Simulation summary

ordered Ti2CoAl2.5Ga0.5 [I4/mmm, No. 139] by PBEsol -> energy of mixing from Ti2CoAl3 and Ti2CoGa3 in the P4/mmm structure -21.85 meV/atom, Poisson's ratio (Hill average) 0.243, longitudinal speed of sound in a polycrystal 7.074 km/s, transverse speed of sound in a polycrystal 4.124 km/s, elastic Debye temperature 563.2 K